First-principles data

With r2SCAN, we obtain for O11Sb2Ti4 (C2/c) an incompressibility of 118 GPa.
Calculations on Al6Fe5Mn (Cmmm) with r2SCAN yield a maximum local magnetic moment of 3.03 μB, a net magnetization of 0.04 T, an abs((N_↑ − N_↓)/(N_↑ + N_↓)) at E_F of 5 % and a ferromagnetic stabilization energy relative to the lowest competing magnetic order of -95 meV per magnetic atom.
Calculations on Se4TaZr (P2/m) with r2SCAN+rVV10 yield a magnetization M of 0.00 Bohr magnetons per atom.
Calculations on Zn5Se4S (R3m) with an optimally tuned hybrid (PBE-based, with a spin-orbit correction) yield a calculated energy difference ΔE_g between the smallest direct and fundamental band gaps using the optimally tuned (OT) hybrid of 0.00 eV.
With r2SCAN, we obtain for Ag3Zn (Cmce) a density of 9.81 g cm⁻³, a formation energy ΔE_cp relative to the most competing phases of 14 meV atom⁻¹, an energy of cohesion of 2.53 eV/atom and a D(E_F) of 0.20 per eV per atom.
With r2SCAN, we obtain for CuNdNi4 (Cmmm) a density of 8.80 g cm⁻³, a formation energy ΔE_cp relative to the most competing phases of 14 meV atom⁻¹ and a D(E_F) of 0.78 per eV per atom.
Calculations on Al15AsMg24N32 (P1) with r2SCANh yield a volume per atom of 10.9 Å³ per atom.
With r2SCAN, we obtain for La4Ir (I41/amd) an average energy of a set of vacancies of 1.67 eV.
With r2SCAN, we obtain for the B2N4Nd3 (121) surface (Immm) an E_vac − E_F of 2.01 eV.
Calculations on Cs2ZrO3 (Cmcm) with r2SCAN yield an E_ST (hole) of 0.74 eV, a single-particle level of the hole polaron measured from the VBM of 2.14 eV and an O-centered hole polaron level depth of 2.14 eV.
With TASK, we obtain for La3YSc4O12 (Pm) a calculated offset of the lowest direct gap above the band gap from the TASK meta-GGA of 0.00 eV.
With r2SCAN, we obtain for Ru2Zn2B (Cmcm) a calculated E_gap of 0.00 eV.